## Si-substituted Σ5 (210)[001] STGB (Al site) of CsCl-type RuAl, with 2.51 solute atoms per square nanometre
DFT-r2SCAN results
shortest Si-Ru distance: 2.33 Å
shortest Si-Al distance: 2.65 Å
expansion normal to the boundary, relative to the clean one: -0.04 Å

## SiH₄/hydroxylated m-ZrO₂(001), bridging OH density 7.5 nm⁻², molecularly adsorbed at 0.93 per nm²
HSE06-D3//r2SCAN+rVV10 results
remark: not checked against measurements
adsorption energy (negative if bound): -0.40 eV

## SiGe (F-43m) at 6.25% B occupancy of the Ge site (1.5×10²¹ B atoms per cm³), chemically ordered alloy, periodic neutral impurities, r2SCAN lattice of the undoped host, spin-orbit coupling neglected
DFT-r2SCAN results
remark: the same calculation in HSE06 missed its lab check
computed change in the band gap (undoped host with as many holes in jellium): 0.032 eV
optical effective mass (undoped host with as many holes in jellium): 0.349 m_e
unscreened plasma energy (undoped host with as many holes in jellium): 2.41 eV

## a-InGaO (In:Ga = 3:1), In atom (with a share of the trapped electrons; neighbours O at 2.14, 2.17, 2.19 and 2.22 Å; nearest metal In at 2.71 Å; 3.7 Å from the defect) at an O vacancy holding one H (charge -1; as H on metal; the missing O was bonded to 2 In and 2 Ga; nearest metals Ga at 2.0 Å, In at 2.2 Å, In at 2.4 Å, Ga at 2.5 Å and Ga at 3.3 Å)
DFT-r2SCAN results
remark: not checked against measurements; a learned potential made the glass; it may ionize in a larger cell; metals trap two of the electrons, and in HSE06 such forms are almost never as stable as charge +1; includes a lasting rearrangement of the glass; without the cell's charged background, about 0.2 eV higher per unit of positive charge; with the core hole its sign may differ
initial-state In 1s binding-energy shift (relative to its element's mean in the defect-free film): 0.00 eV
initial-state In 1s binding-energy shift (relative to the same atom without the defect): 0.54 eV